Calculated properties

Crystal	Space group	Functional	E_f [eV atom⁻¹]
InSn2BrCl4	I4/mcm	r²SCAN	-1.03